Computed values

[r²SCAN] Hg2SnSiP4 (space group No. 82), for T = 600 K: frequency at 50% cumulative lattice thermal conductivity = 25 cm⁻¹, frequency at 90% cumulative lattice thermal conductivity = 108 cm⁻¹
[r²SCAN] CrSbSe (space group No. 198), for T = 300 K: frequency at 50% cumulative lattice thermal conductivity = 56 cm⁻¹, frequency at 90% cumulative lattice thermal conductivity = 84 cm⁻¹
[r²SCAN] holmium oxide chloride (space group No. 129), for T = 300 K: frequency at 50% cumulative lattice thermal conductivity = 84 cm⁻¹, frequency at 90% cumulative lattice thermal conductivity = 440 cm⁻¹
[r²SCAN] GdBiO4 (space group C2/c), at 300 K: frequency at 50% cumulative lattice thermal conductivity = 55 cm⁻¹, frequency at 90% cumulative lattice thermal conductivity = 223 cm⁻¹
[r2SCAN+U] CoIn2TeO8 (space group Cmmm), at 300 K: frequency at 50% cumulative lattice thermal conductivity = 88 cm⁻¹, frequency at 90% cumulative lattice thermal conductivity = 231 cm⁻¹
[r²SCAN] hcp nickel, for T = 600 K: frequency at 50% cumulative lattice thermal conductivity = 156 cm⁻¹, frequency at 90% cumulative lattice thermal conductivity = 220 cm⁻¹
[r2SCAN+U] 2H-copper(I) ferrite (space group No. 194), for T = 600 K: frequency at 50% cumulative lattice thermal conductivity = 70 cm⁻¹, frequency at 90% cumulative lattice thermal conductivity = 207 cm⁻¹
[r2SCAN+rVV10] SrIn2Se2S2 (space group No. 66), for T = 300 K: frequency at 50% cumulative lattice thermal conductivity = 34 cm⁻¹, frequency at 90% cumulative lattice thermal conductivity = 94 cm⁻¹
[r2SCAN+U] NiTe6O13 (space group No. 148), for T = 600 K: frequency at 50% cumulative lattice thermal conductivity = 34 cm⁻¹, frequency at 90% cumulative lattice thermal conductivity = 165 cm⁻¹
[r2SCAN+U] Ga2VO4 (space group No. 74), for T = 600 K: frequency at 50% cumulative lattice thermal conductivity = 80 cm⁻¹, frequency at 90% cumulative lattice thermal conductivity = 212 cm⁻¹
[r²SCAN] Mo9Se11 (space group No. 176), for T = 600 K: frequency at 50% cumulative lattice thermal conductivity = 26 cm⁻¹, frequency at 90% cumulative lattice thermal conductivity = 47 cm⁻¹
[r2SCAN+rVV10] MgZnSe2 (space group Pmn21), at 600 K: frequency at 50% cumulative lattice thermal conductivity = 42 cm⁻¹, frequency at 90% cumulative lattice thermal conductivity = 95 cm⁻¹